Calculated properties

Q: What does DFT-r2SCAN give for Br trapped at a vacancy of Ni in NiAl [Pm-3m] (remark: not checked against measurements; the small cell strains the interstitial, raising its energy)?
A: The base-10 logarithm of the number of vacancies per host atom needed to bind half of the bromine atoms at 100 °C is -52.9, the base-10 logarithm of the number of vacancies per host atom needed to bind half of the bromine atoms at 400 °C is -29.3 and the base-10 logarithm of the number of vacancies per host atom needed to bind half of the bromine atoms at 800 °C is -18.4.

Task: estimate the r²SCAN+rVV10 on rescaled r²SCAN geometries result for Br bound to a monovacancy in molybdenum [Im-3m] (remark: not checked against measurements; the small cell strains the interstitial, raising its energy).
Answer: base-10 logarithm of the number of vacancies per host atom needed to bind half of the bromine atoms at 100 °C -115.0, base-10 logarithm of the number of vacancies per host atom needed to bind half of the bromine atoms at 400 °C -63.8 and base-10 logarithm of the number of vacancies per host atom needed to bind half of the bromine atoms at 800 °C -40.1

Task: estimate the PBEsol on rescaled r²SCAN geometries result for one Br atom captured by the Si monovacancy in titanium disilicide [Fddd] (remark: not checked against measurements).
Answer: base-10 logarithm of the number of vacancies per host atom needed to bind half of the bromine atoms at 100 °C -71.5, base-10 logarithm of the number of vacancies per host atom needed to bind half of the bromine atoms at 400 °C -39.7 and base-10 logarithm of the number of vacancies per host atom needed to bind half of the bromine atoms at 800 °C -24.9

Task: estimate the RPBE on rescaled r²SCAN geometries result for Br bound to a monovacancy in iridium [Fm-3m] (remark: not checked against measurements; the small cell strains the interstitial, raising its energy).
Answer: base-10 logarithm of the number of vacancies per host atom needed to bind half of the bromine atoms at 100 °C -102.5, base-10 logarithm of the number of vacancies per host atom needed to bind half of the bromine atoms at 400 °C -57.7 and base-10 logarithm of the number of vacancies per host atom needed to bind half of the bromine atoms at 800 °C -37.0

Q: What does r²SCAN+rVV10 on rescaled r²SCAN geometries give for Br bound to a monovacancy in wolfram [Im-3m] (remark: not checked against measurements; the small cell strains the interstitial, raising its energy)?
A: The base-10 logarithm of the number of vacancies per host atom needed to bind half of the bromine atoms at 100 °C is -140.4, the base-10 logarithm of the number of vacancies per host atom needed to bind half of the bromine atoms at 400 °C is -78.1 and the base-10 logarithm of the number of vacancies per host atom needed to bind half of the bromine atoms at 800 °C is -49.2.